[DFT-r2SCAN] cubic ordered In0.25Al0.75P [P-43m], N_P, ordered alloy: Q_Bader(N), q = 0 = -2.24 e
[DFT-r2SCAN] cubic ordered Mg0.125Zn0.875Se [F-43m], N_Se, ordered alloy, 16e site, 3 Zn + 1 Mg neighbours at a mean 2.47 Å: Q_Bader(N), q = -1 = -1.67 e